1. TaMo (Pm-3m): r²SCAN spin polarization P of the electric current (P < 0 for minority spin) 0.00 %, minimum plasma energy ħω_p over all directions 8.08 eV, ω_p (maximum over directions) 8.08 eV, ρλ product 6.9 10⁻¹⁶ Ω m², best-axis ρλ product 6.9 10⁻¹⁶ Ω m², resistivity–mean free path product along the least favorable axis 6.9 10⁻¹⁶ Ω m²
2. Ba2SnSbO6 (Fm-3m): r2SCAN+rVV10 spin polarization P of the electric current (P < 0 for minority spin) 0.00 %, root-mean-square Fermi speed ⟨v_F²⟩^(1/2) 9.45 10⁵ m/s, minimum plasma energy ħω_p over all directions 3.66 eV, ρλ product 35.5 10⁻¹⁶ Ω m², best-axis ρλ product 35.5 10⁻¹⁶ Ω m², resistivity–mean free path product along the least favorable axis 35.5 10⁻¹⁶ Ω m²
3. TaC (P63/mmc): r²SCAN spin polarization P of the electric current (P < 0 for minority spin) 0.00 %, minimum plasma energy ħω_p over all directions 3.02 eV, ω_p (maximum over directions) 3.12 eV, ρλ product 26.6 10⁻¹⁶ Ω m², best-axis ρλ product 25.6 10⁻¹⁶ Ω m², resistivity–mean free path product along the least favorable axis 27.1 10⁻¹⁶ Ω m²
4. Rb4Bi4O11F (P4/mmm): r2SCAN+rVV10 spin polarization P of the electric current (P < 0 for minority spin) 0.00 %, root-mean-square Fermi speed ⟨v_F²⟩^(1/2) 8.05 10⁵ m/s, minimum plasma energy ħω_p over all directions 1.38 eV, ρλ product 61.7 10⁻¹⁶ Ω m², best-axis ρλ product 47.8 10⁻¹⁶ Ω m², resistivity–mean free path product along the least favorable axis 146.1 10⁻¹⁶ Ω m²
5. SnBiSb2 (R-3m): r2SCAN+rVV10 spin polarization P of the electric current (P < 0 for minority spin) 0.00 %, root-mean-square Fermi speed ⟨v_F²⟩^(1/2) 13.25 10⁵ m/s, minimum plasma energy ħω_p over all directions 8.27 eV, ρλ product 9.6 10⁻¹⁶ Ω m², best-axis ρλ product 9.2 10⁻¹⁶ Ω m², resistivity–mean free path product along the least favorable axis 9.9 10⁻¹⁶ Ω m²
6. Ge3Se4 (R-3m): r²SCAN spin polarization P of the electric current (P < 0 for minority spin) 0.00 %, minimum plasma energy ħω_p over all directions 2.85 eV, ω_p (maximum over directions) 3.67 eV, ρλ product 23.0 10⁻¹⁶ Ω m², best-axis ρλ product 20.5 10⁻¹⁶ Ω m², resistivity–mean free path product along the least favorable axis 30.6 10⁻¹⁶ Ω m²
7. SnF3 (P6/mmm): r2SCAN+rVV10 spin polarization P of the electric current (P < 0 for minority spin) 0.00 %, root-mean-square Fermi speed ⟨v_F²⟩^(1/2) 5.05 10⁵ m/s, minimum plasma energy ħω_p over all directions 2.55 eV, ρλ product 35.5 10⁻¹⁶ Ω m², best-axis ρλ product 27.7 10⁻¹⁶ Ω m², resistivity–mean free path product along the least favorable axis 41.3 10⁻¹⁶ Ω m²
8. NaBi3S4 (C2/m): r2SCAN+rVV10 spin polarization P of the electric current (P < 0 for minority spin) 0.00 %, root-mean-square Fermi speed ⟨v_F²⟩^(1/2) 6.50 10⁵ m/s, minimum plasma energy ħω_p over all directions 2.52 eV, ρλ product 20.5 10⁻¹⁶ Ω m², best-axis ρλ product 11.7 10⁻¹⁶ Ω m², resistivity–mean free path product along the least favorable axis 43.1 10⁻¹⁶ Ω m²
9. NaBa2Nb4O12 (P4/mmm): r²SCAN spin polarization P of the electric current (P < 0 for minority spin) 0.00 %, minimum plasma energy ħω_p over all directions 2.87 eV, ω_p (maximum over directions) 2.90 eV, ρλ product 30.4 10⁻¹⁶ Ω m², best-axis ρλ product 30.0 10⁻¹⁶ Ω m², resistivity–mean free path product along the least favorable axis 30.6 10⁻¹⁶ Ω m²
10. LuSe2S (Cmcm): r2SCAN+rVV10 spin polarization P of the electric current (P < 0 for minority spin) 0.00 %, root-mean-square Fermi speed ⟨v_F²⟩^(1/2) 17.28 10⁵ m/s, minimum plasma energy ħω_p over all directions 0.34 eV, ρλ product 16.1 10⁻¹⁶ Ω m², best-axis ρλ product 10.7 10⁻¹⁶ Ω m², a-axis plasma frequency 8.85 eV
11. Pt2Au4Al (I4/mmm): r²SCAN spin polarization P of the electric current (P < 0 for minority spin) 0.00 %, minimum plasma energy ħω_p over all directions 7.42 eV, ω_p (maximum over directions) 8.22 eV, ρλ product 10.4 10⁻¹⁶ Ω m², best-axis ρλ product 9.5 10⁻¹⁶ Ω m², resistivity–mean free path product along the least favorable axis 11.0 10⁻¹⁶ Ω m²
12. LiZnGe2N4 (I-4): r2SCAN+rVV10 spin polarization P of the electric current (P < 0 for minority spin) -100 %, root-mean-square Fermi speed ⟨v_F²⟩^(1/2) 1.89 10⁵ m/s, minimum plasma energy ħω_p over all directions 1.59 eV, ρλ product 43.0 10⁻¹⁶ Ω m², best-axis ρλ product 41.8 10⁻¹⁶ Ω m², resistivity–mean free path product along the least favorable axis 43.6 10⁻¹⁶ Ω m²
13. Sn2BiSb4 (R-3m): r²SCAN spin polarization P of the electric current (P < 0 for minority spin) 0.00 %, minimum plasma energy ħω_p over all directions 8.38 eV, ω_p (maximum over directions) 8.60 eV, ρλ product 9.3 10⁻¹⁶ Ω m², best-axis ρλ product 9.1 10⁻¹⁶ Ω m², resistivity–mean free path product along the least favorable axis 9.4 10⁻¹⁶ Ω m²
14. Ti5Sn3 (P63/mcm): r²SCAN spin polarization P of the electric current (P < 0 for minority spin) 0.00 %, minimum plasma energy ħω_p over all directions 1.77 eV, ω_p (maximum over directions) 2.58 eV, ρλ product 26.8 10⁻¹⁶ Ω m², best-axis ρλ product 18.9 10⁻¹⁶ Ω m², resistivity–mean free path product along the least favorable axis 33.8 10⁻¹⁶ Ω m²
15. RbHf2Zr4As3Te6 (C2/m): r²SCAN spin polarization P of the electric current (P < 0 for minority spin) 0.00 %, minimum plasma energy ħω_p over all directions 0.24 eV, ω_p (maximum over directions) 3.73 eV, ρλ product 30.6 10⁻¹⁶ Ω m², best-axis ρλ product 20.3 10⁻¹⁶ Ω m², root-mean-square Fermi speed ⟨v_F²⟩^(1/2) 5.35 10⁵ m/s
16. CaNbN2 (R-3m): r²SCAN spin polarization P of the electric current (P < 0 for minority spin) 0.00 %, minimum plasma energy ħω_p over all directions 3.66 eV, ω_p (maximum over directions) 5.53 eV, ρλ product 11.2 10⁻¹⁶ Ω m², best-axis ρλ product 9.2 10⁻¹⁶ Ω m², resistivity–mean free path product along the least favorable axis 20.1 10⁻¹⁶ Ω m²